Calculated properties

bare (111) surface of cubic bixbyite Y2O3, surface Y atom (bonded to 5 O, and to Cl of the adsorbate; 1.1 Å below the adsorbate-free surface's top heavy atom; Y-O 2.17 to 2.31 Å, Y-adsorbate Cl 2.74 Å; one of 4 alike) beside reacted HfCl4 (split into Cl3Hf (on O and Y) and Cl (on Y)), at a coverage of 0.52/nm² | HSE06 ΔSCF on r2SCAN+rVV10 geometries (remark: its lab check passed, but had no case like this; other products may be lower; less sure for a transition metal in a compound) | Y 3d5/2 binding energy shift relative to the substrate peak: 0.14 eV
K-doped m-HfO2 (P21/c), 6.25 cat% K, with 4.69% compensating O vacancies, stress-free, Hf30K2O61 SQS supercell, one configuration | r2SCAN+rVV10 (remark: not checked against measurements) | min(apc, bpc, cpc): 5.088 Å | second-longest pseudocubic lattice parameter: 5.202 Å | long-axis lattice parameter of the pseudocubic cell: 5.287 Å
interstitial Cl in amorphous In-Zn oxide (In:Zn = 1:2), mean over sites | HSE06 (remark: a learned potential made the glass; not checked against measurements; a lower hop is often missed; one hop doesn't show how mobile it is; the sites that gave a value needn't be typical) | lowest Em for one Cl hop, q = -1: 1.04 eV
Int-2 in the breaking of the silicon–nitrogen bond of Si(NH2)3–NHSiF3 (cluster model for silicon nitride) by aqueous HF with H3O⁺, 3 further explicit waters, etchant at 1 mol/L, its parts already together, associative path; at this point: adduct | B3LYP-D4/C-PCM | length of the new Si-F bond: 1.709 Å | new bond–leaving group bond angle: 89 °
Mg/W co-doped zinc-blende AlN (37.5% Mg and 12.5% W, as fractions of cation sites), stress-free, Al24Mg18W6N48 SQS supercell, one configuration | r2SCAN+rVV10 (remark: not checked against measurements) | unit-cell edge length a: 4.541 Å
beta-Si3N4 in P63/m, interstitial Zn, neutral, 1e20 defects/cm³, averaged over directions | PBEsol (partly with r2SCAN force constants) + T-matrix and Boltzmann transport (remark: the same calculation in r2SCAN missed its lab check; this method makes the pure crystal's conductivity far too high; rough, as an atom is too loosely held to be harmonic) | κL (300 K, boundary MFP 20 nm): 18.6 W m⁻¹ K⁻¹ | κL (300 K, boundary MFP 100 nm): 38.8 W m⁻¹ K⁻¹ | κL (300 K, boundary MFP 1000 nm): 68.0 W m⁻¹ K⁻¹
InGaZnO4 in P2/m, monoclinic, complex formed by Hf incorporated on the In sublattice and a Zn antisite on the Ga site, Ga and Zn ordered in rows, charge +1, spin 1/2, on the In site with 6 O at a mean 2.19 Å, about Cs symmetry, nucleus: In with 6 O at 2.15 to 2.25 Å, 3.14 Å from the atom with the most spin | PBEsol on HSE06 geometries (remark: not a gapped ground state in this method; the isotropic part lacks core polarization) | ¹¹⁵In isotropic hyperfine constant: -25.1 MHz | ¹¹⁵In anisotropic HF coupling A_aniso (A∥ = A_iso + 2A_aniso): -0.36 MHz
Si vacancy with added 4 H near the interface of HfO2/SiO2 on Si0.75Ge0.25(001) strained to Si, distance into Si0.75Ge0.25 from interface 1: 3.1 Å (upper (001) face of Si0.75Ge0.25, SiO2 overlayer) | r²SCAN (remark: one site in one model; the defect moves or rebonds away from this site; not checked against measurements) | binding energy (positive if bound) relative to 4 separate atoms of interstitial H 6.6 Å into the Si0.75Ge0.25 (Fermi level at mid-gap of Si0.75Ge0.25): 8.96 eV | binding energy (positive if bound) relative to 4 separate atoms of interstitial H 6.6 Å into the Si0.75Ge0.25 (Fermi level at the CBM of Si0.75Ge0.25): 7.32 eV
a single Al adatom at a B step (with a triangular microfacet) of Pd(111) | PBEsol (remark: the same calculation in r2SCAN+rVV10 missed its lab check on barriers; the adatom is metastable, as it's lower once it enters or rearranges the surface; the program warned about an electronic state) | activation energy for adatom hopping on the upper terrace: 0.160 eV | migration barrier along the step bottom, by hopping: 0.313 eV | downhill hopping barrier across the step, from the upper edge: 0.640 eV | ESB for a descending hop (descent transition state relative to terrace transition state): 0.508 eV | activation energy for step descent via the exchange mechanism, starting at the upper edge: 0.114 eV | ΔEES for the exchange mechanism, ETS(descent) − ETS(terrace): -0.017 eV
amorphous In-Ga-Zn oxide (In:Ga:Zn = 1:4:1), O atom (bonded to 1 In, 1 Ga and 1 Zn; 2.65 Å from the defect) at an O vacancy (charge +2; the missing O was bonded to 1 In and 2 Ga; nearest metals Ga at 2.1 Å, In at 2.1 Å, Ga at 2.6 Å, Ga at 3.0 Å and In at 3.5 Å) | r²SCAN (remark: not checked against measurements; a learned potential made the glass; without the cell's charged background, about 0.2 eV higher per unit of positive charge; with the core hole its sign may differ) | initial-state chemical shift of the O 1s binding energy from its mean in the defect-free film: -0.03 eV | initial-state O 1s core-level shift (CLS) from the same atom's binding energy in the pristine structure: 0.15 eV
TiSi2 in Cmcm, orthorhombic, Sc incorporated on the Ti sublattice | optB86b-vdW on r2SCAN geometries (remark: not checked against measurements) | Sc impurity formation energy, referenced to bulk Sc and bulk Ti: 0.09 eV
reaction SiH3CH3* → CH3* + SiH3* on Si-terminated CoSi2(111) precovered with 6.3 CH2CHCH2 per nm², supercell area of 1.12 nm² | harmonic transition-state theory on r2SCAN+rVV10//rev-vdW-DF2 (remark: the same calculation in rev-vdW-DF2 missed its lab check on clean surfaces' barriers; the barrier may be too high, as the path starts above the reactants' lowest state; a structure isn't fully relaxed; the surface itself rearranges; the layer rearranges into a higher form than its reference, and a lower one may exist; the search may have missed a lower arrangement of the layer; the barrier may be too low, as DFT didn't follow the whole path) | log10(sr) at 300 °C, with sr the reactive sticking coefficient without blocking by the layer: -30.8
amorphous indium zinc oxide with an atomic In:Zn ratio of 2:1, O atom (bonded to 3 In; 3.24 Å from the defect) at two interstitial H from a split H2 (charge 0; as one H on metal and a hydroxyl; the metals nearest to either H are Zn at 1.6 Å, Zn at 1.7 Å, In at 2.6 Å, Zn at 2.6 Å and In at 2.6 Å) | LAK on r2SCAN geometries (remark: such values missed their lab check; a learned potential made the glass) | oxygen-17 quadrupolar coupling C_Q: 4.32 MHz
grain boundary diffusion of Al along the Σ7 (321)[-111] symmetric tilt boundary in fcc Rh | PBEsol (remark: the same calculation in r2SCAN missed its lab check) | segregation energy from the energetically most favorable site in bulk rhodium (negative if exothermic): -0.19 eV
hydroxylated (0001) surface of α-Al2O3 with a bridging OH density of 15.3 nm⁻², Si atom (in ClHSi; bonded to H and Cl, and to 2 O of the surface) of the adsorbed product of the step O-H* + O-SiHCl2* → (O)2SiHCl* + HCl (earlier: SiHCl3 binds at O-H and loses Cl as HCl), at a coverage of 0.73/nm² | r2SCAN ΔSCF on r2SCAN+rVV10 geometries (remark: not checked against measurements; the product may have lower forms) | final-state part of the Si 2p3/2 XPS binding-energy shift relative to Si bonded to H and 3 Cl in isolated SiHCl3: -0.82 eV
cleavage of hydrogen from surface-bound CH2CHNCH, with CHCHNCH and H both staying adsorbed, on NiAl(100) terminated by aluminum | harmonic transition-state theory on r2SCAN+rVV10//rev-vdW-DF2 (remark: the same calculation in rev-vdW-DF2 missed its lab check on barriers) | decadic logarithm of the forward rate coefficient in s⁻¹ at 200 °C: 6.1 | decadic logarithm of the forward rate coefficient in s⁻¹ at 300 °C: 7.3 | decadic logarithm of the forward rate coefficient in s⁻¹ at 400 °C: 8.2 | log10 of the backward rate constant in site⁻¹ s⁻¹ at 300 °C and unit coverages: 2.9
hexagonal La2O3 in P-3m1, trigonal, complex formed by Sr incorporated on the La sublattice and Y incorporated on the La sublattice, charge 0, spin 1/2, about C1 symmetry, nucleus: La with 7 O at 2.37 to 2.76 Å, 4.42 Å from the atom with the most spin | PBEsol on HSE06 geometries (remark: a lower, rearranged state exists; the isotropic part lacks core polarization) | ¹³⁹La isotropic hyperfine coupling constant: 3.72 MHz | ¹³⁹La dipolar hyperfine term A_dip (A∥ = A_iso + 2A_dip): 9.25 MHz
CH3CH2OH(ads) → CH3CH2O(ads) + H(ads) on Ru(0001) at a C2H5 precoverage of 4.9 nm⁻², supercell area of 1.02 nm² | RPBE//rev-vdW-DF2 (remark: the layer has a lower arrangement that the search missed; the layer rearranges into a lower form than its reference; the search may have missed a lower arrangement of the layer) | Ea of the reverse step, with the products adsorbed apart as the reference: 0.81 eV | transition-state energy relative to that on the clean surface, both referenced to the gas phase: 0.22 eV
Si–N bond cleavage by aqueous OH⁻ in the silicon nitride cluster model SiF3-NHSiH3, 2 additional explicit water molecules, 1 M etchant, associative mechanism | ωB97M-V/SMD//B3LYP-D4 (remark: this method missed its lab check; ωB97M-V's Si-N barriers are far below those from measured etch rates) | largest free energy barrier at 25 °C measured from the reactants or any preceding minimum: 63.8 kJ/mol | base-10 logarithm of the per-bond Eyring rate in s⁻¹ at 25 °C and an etchant concentration of 1 mol L⁻¹: 1.6
H-saturated Si(100)-2×1 (two H per dimer, one on each Si), band of the bend of CH bonded to two C and Ru (mixed with the C-C stretch of CH bonded to two C and Ru; the highest in wavenumber of 6 such; 2 modes per cell) at the reacting site after the step Si-H* + RuCp2 → Si-Ru(C5H5)* + CpH, 1.2 nm² surface cell | r2SCAN+rVV10 (remark: the product may have lower forms) | relative contribution of the named vibration to the band: 54 %
3C-SiC in F-43m, cubic, interstitial Zn atom, charge state +2 | PBEsol (partly with r2SCAN force constants) + T-matrix (remark: not checked against measurements; the defect's scattering is probably a little low; a charged defect's resonance can depend on the cell's size) | ν_res, lowest resonant scattering frequency of phonons, sharp or broad, from phase shifts: 5.2 THz
GaAs, complex formed by B incorporated on the Ga sublattice and Te incorporated on the As sublattice, q = +1, C3v | RPBE at r2SCAN's lattice | mean bond length d_B–As from the defect B to its 3 nearest As atoms (64-atom host supercell, 1×1×1 k-mesh): 2.138 Å
6-atom Zn cluster on θ-TaN(0001) with a full layer of NH in the sites of the next N, lowest-energy structure found, unreacted with the surface | PBEsol (remark: the same calculation in r2SCAN+rVV10 missed its lab check; includes a change of depth between the clusters; an idealized termination) | dissociation energy into adsorbed 3-atom and 3-atom clusters: 2.04 eV
gas-phase proton-transfer reaction HfH2Cl2 + H2 → HfH3Cl + HCl | collision-limit rate theory on CCSD(T)//ωB97X-D3(BJ) (remark: the same calculation in ωB97M-V missed its lab check on rates; no saddle was found, and the real rate may be far lower) | base-10 logarithm of an upper limit to the limiting high-pressure rate constant k∞ in cm³ molecule⁻¹ s⁻¹ at 100 °C: -37.8 | base-10 logarithm of an upper limit to the limiting high-pressure rate constant k∞ in cm³ molecule⁻¹ s⁻¹ at 200 °C: -31.5 | base-10 logarithm of an upper limit to the limiting high-pressure rate constant k∞ in cm³ molecule⁻¹ s⁻¹ at 300 °C: -27.4 | base-10 logarithm of an upper limit to the limiting high-pressure rate constant k∞ in cm³ molecule⁻¹ s⁻¹ at 400 °C: -24.6
CH3CH2CH2C* dissociating to CH3CH2CHC* + H* on Al/Cu-terminated η2-CuAl(001) (b < c < a) | harmonic transition-state theory on r2SCAN+rVV10//rev-vdW-DF2 (remark: the same calculation in rev-vdW-DF2 missed its lab check on barriers) | decadic logarithm of the forward rate coefficient in s⁻¹ at 200 °C: 2.3 | decadic logarithm of the forward rate coefficient in s⁻¹ at 300 °C: 4.2 | decadic logarithm of the forward rate coefficient in s⁻¹ at 400 °C: 5.5 | log10 of the backward rate constant in site⁻¹ s⁻¹ at 300 °C and unit coverages: 7.9
hydroxylated cubic bixbyite In2O3(111) with 3.4 bridging OH groups per nm², reaction O-InMe2* + O3 → O-InMe(OOOMe)* (oxidant's insertion; following O-H* + InMe3 → O-InMe2* + CH4; the grafted In is bonded to one O and one OH of the surface), 1.78 nm² supercell | r2SCAN+rVV10 (remark: the saddle may be that of another motion; the surface has already gained unpaired spins) | ZPE shift of the forward reaction barrier, from the adsorbed state: 0.00 eV
monoclinic ZrO2, complex formed by La incorporated on the Zr sublattice and Ti incorporated on the Zr sublattice, global-minimum configuration found for each charge state | HSE06 (remark: not checked against measurements) | charge-state -1 relaxation volume, Fermi level pinned to the valence band edge: 10.0 Å3 | relaxation volume ΔV_rel of the -1 charge state, Fermi energy at the conduction band edge: 10.6 Å3 | sensitivity of the defect formation energy to biaxial tensile strain in the (001) plane, charge state -1, electron chemical potential at the VBM: -118 meV/% | slope of defect formation energy vs. tensile strain, uniaxial stress along [100], charge -1, Fermi level at the valence band edge: -85 meV/%
monoclinic Ga2O3, complex formed by In incorporated on the Ga sublattice and Mg incorporated on the Ga sublattice, charge +1, spin 1, on the Ga site with 6 O at a mean 2.00 Å and the Ga site with 6 O at a mean 2.00 Å, about C1 symmetry, nucleus: Ga with 6 O at 1.92 to 2.12 Å, 2.12 Å from the atom with the most spin | HSE06 (remark: the isotropic part lacks core polarization) | gallium-69 contact hyperfine constant: -18.8 MHz | dipolar hyperfine coupling T(⁶⁹Ga) (A∥ = A_iso + 2T): 0.17 MHz
gas-phase reaction W(PF3)3 → W(PF3)2 + PF3 | a collision-limit estimate on PBE0-D3(BJ) (remark: not checked against measurements) | log10 of the upper limit to the high-pressure-limit rate constant (s⁻¹) at 200 °C: -10.8 | log10 of the upper limit to the high-pressure-limit rate constant (s⁻¹) at 300 °C: -5.3 | log10 of the upper limit to the high-pressure-limit rate constant (s⁻¹) at 400 °C: -1.4
N_O defect in a-In-Ga-Zn-O with a cation ratio of In:Ga:Zn = 2:2:1, mean of 3 sites, coordination of the replaced O: 1 In + 2 Ga | HSE06 (remark: a learned potential made the glass; not checked against measurements, and a related check on crystals missed) | ε(+1/−1) − Ev: 1.71 eV
rutile SnO2, clean (110) surface, ordered monolayer of the thiol C6HF5S (R-SH → RS* + H*, R = pentafluorophenyl, H* on a surface anion), 1.86 molecules/nm², 2 per cell | r2SCAN+rVV10 on rev-vdW-DF2 geometries (remark: this kind of calculation missed its lab check; sensitive to the slab's thickness; such changes were mostly too negative) | coating-induced vacuum level shift without band bending: -0.51 eV
α-In2Se3-type monolayer Al2Se2Te (Se-Al-Se-Al-Te, bottom to top), polar form = the one with the fourfold metal at the bottom, this one polar too but AbBaC-stacked, with the cell kept at the polar form's | r2SCAN+rVV10 (remark: not checked against measurements) | energy relative to the polar form: 7.68 meV per 5-atom cell